Calculated properties

1. orthorhombic Sr2HgAsSb (Cmc21), (100) facet, film thickness 4.6 Å: TASK electron affinity 2.1 eV
2. CsCl-type RuAl, Be-on-Al substitution, x_Be = 12.5%: MS2 (remark: doubtful) density of states within about 0.4 eV of the Fermi level 0.816 states/eV per atom
3. tetragonal Yb2MnSe4 (I41/amd), Bi-on-Mn substitution, 1 out of 4: AM05 (remark: 4f moments left out) density of states within about 0.4 eV of the Fermi level 0.328 states/eV per atom, spin polarisation near the Fermi level -61.57 %, net spin moment of the cell 14.33 μB, largest spin moment on one atom 4.115 μB
4. Sc2NiIn2Sn4 (Cmmm): r2SCAN+rVV10 density of states within about 0.2 eV of the Fermi level 0.499 states/eV per atom
5. LaZrCu (Cmcm), (001) surface, 12.3 Å film: SOGGA (remark: doubtful: it includes the strain energy of another functional's geometry) surface energy 1.3 J/m²
6. hexagonal Y3Pd3Ag2 (P63/mcm), (10-11) facet, film thickness 11.0 Å: BEEF-vdW work function 3.7 eV
7. monoclinic ordered In0.5Al0.5P0.25Sb0.75 (Pm), neutral Sb-site vacancy (site 1 of 3), 32-atom host supercell, chemical potentials taken from the elemental phases: LDA (remark: doubtful: it includes the strain energy of another functional's geometry) formation energy 1.6 eV
8. β-LiAlH4, (001) facet, film thickness 7.8 Å: PBEsol surface energy 0.2 J/m²
9. orthorhombic Hf3Ti2C2N3 (Imm2): r2SCAN lattice constant a 3.159 Å, lattice constant b 4.485 Å, lattice constant c 15.74 Å, density 10.38 g/cm³, mean distance to the nearest neighbour 2.209 Å, shortest distance between two atoms 2.144 Å
10. monoclinic Cu7Al3 (C2/m), (100) facet, film thickness 12.8 Å: PBEsol work function 4.3 eV
11. cubic ScTiIrNi (F-43m), (110) facet, film thickness 10.9 Å: r2SCAN+rVV10 density of states within about 0.2 eV of the Fermi level 0.735 states/eV per atom
12. Mg4Zn3O7 (Imm2), N substituting for O (site 4 of 7), 7.14% N: r2SCAN lattice constant a 3.011 Å, lattice constant b 4.207 Å, lattice constant c 21.04 Å, mean distance from the doped site to its 6 nearest neighbours 2.113 Å, change in volume per atom 0.408 %
13. monoclinic InSb2Te2Se2 (P2/m): r2SCAN+D3(BJ) (remark: doubtful: it includes the strain energy of another functional's geometry) energy of mixing from InSb2Te4 and InSb2Se4 in the R-3m structure 13.77 meV/atom
14. rhombohedral Sc4PdNi2Cu (R-3m), Cd-on-Pd substitution, 1 out of 4: r2SCAN+SOC density of states within about 0.4 eV of the Fermi level 0.664 states/eV per atom
15. hexagonal BaHf3N4 (P63/mmc), C-on-N substitution (3-fold site), 1 out of 24: r2SCAN (remark: doubtful) substitution energy 2.3 eV
16. orthorhombic AuIn3 (Pmmn), (100) facet, film thickness 10.4 Å: r2SCAN surface energy 0.6 J/m²